With optB88-vdW, we obtain for Al3Rh in C2/c (remark: doubtful: it relaxed to a cell whose proportions differ from the given one's by over 8%) a mean atomic volume of 15 A^3/atom.